Computed values

| Crystal | Case | Method | CN_eff(Sr) | Average first-shell bond length of Sr [Å] | CN_eff(Zr) | Average first-shell bond length of Zr [Å] | CN_eff(O) | Average first-shell bond length of O [Å] |
|---|---|---|---|---|---|---|---|---|
| Sr-substituted polar orthorhombic ZrO<sub>2</sub> with Sr on 3.12% of cation sites and 1.56% of the O sites vacant to compensate it | (111) film, in-plane biaxial strain +1%, a single quasi-random Zr<sub>31</sub>SrO<sub>63</sub> configuration | r2SCAN+rVV10 | 6.3 | 2.450 | 6.6 | 2.148 | 3.3 | 2.149 |